Computed values

WC run on AlInLa2Zn2 (space group Cm, monoclinic) (remark: doubtful: it includes the strain energy of another functional's geometry) finished: ΔE_mix vs. C2/m LaZnAl and C2/m LaZnIn = 4.159 meV atom⁻¹